Calculated properties

## Hf5Co2Ni10 (Imm2, No. 44), helium in an interstitial position
r2SCAN results
E_bind (single He interstitial): -1.18 eV
partial atomic volume of a single added He atom: 2.5 Å3
total magnetic moment of the cell with one extra He atom relative to the pristine cell: -0.14 μB

## Ba3Sc4O9 (R-3, No. 148), helium in an interstitial position
r2SCAN results
E_bind (single He interstitial): -1.08 eV
partial atomic volume of a single added He atom: 4.7 Å3
total magnetic moment of the cell with one extra He atom relative to the pristine cell: 0.00 μB

## Y4Hf5N10 (C2/m, No. 12), helium in an interstitial position
r2SCAN results
E_bind (single He interstitial): -0.47 eV
partial atomic volume of a single added He atom: 1.1 Å3
total magnetic moment of the cell with one extra He atom relative to the pristine cell: 0.00 μB

## Sc6Nb3C8 (P-1), interstitial He
r2SCAN results
E_bind (single He interstitial): -0.84 eV
partial atomic volume of a single added He atom: 2.6 Å3
total magnetic moment of the cell with one extra He atom relative to the pristine cell: -0.91 μB

## Nb3S4 (P63/m, No. 176), helium in an interstitial position
r²SCAN+rVV10 results
E_bind (single He interstitial): 0.03 eV
partial atomic volume of a single added He atom: -0.1 Å3
total magnetic moment of the cell with one extra He atom relative to the pristine cell: 0.00 μB